Simulation summary

Task: estimate the r²SCAN shifted to the HSE06 gap result for KAuH3 in I4/mmm.
Answer: refractive index perpendicular to the c axis at 589 nm 3.00 and refractive index n in the crystallographic c direction at λ = 589 nm 2.29

Q: What does DFT-r2SCAN give for ScRu in Imma?
A: The scandium 3d density of states at the Fermi energy per eV per scandium atom is 0.30 and the ruthenium 4d density of states at the Fermi energy per eV per ruthenium atom is 0.60.

Task: estimate the DFT-r2SCAN result for Nd2ScSi2 in P4/mbm.
Answer: reflection dip wavelength λ_dip 580 nm and minimum reflectance of the dip 45 %

Q: What does DFT-r2SCAN give for Sr5Cu3 in I4/mcm?
A: The strontium 4d density of states at the Fermi energy per eV per strontium atom is 0.57 and the copper 3d density of states at the Fermi energy per eV per copper atom is 0.046.

Q: What does DFT-HSE06 give for LiCoGaF6 in P42nm?
A: The theoretical bandgap energy is 5.29 eV.

Q: What does r²SCAN+U give for Na3Cu(AsO4)(CO3) in P21/m?
A: The As 4p electron count per atom (filled states) is 1.2, the As 4p-band center vs. VBM (occupied states) is -4.73 eV, the O 2p electron count per atom (filled states) is 5.0 and the O 2p-band center vs. VBM (occupied states) is -2.75 eV.

Task: estimate the DFT-r2SCAN result for Y3Mg3RhAl2 in P-62m.
Answer: Re(ε) at 633 nm -7.2 and ε″(633 nm) 22

Task: estimate the DFT-r2SCAN result for ZrTi2Pd4As4 in Pm.
Answer: cell volume per atom 17.2 Å³ per atom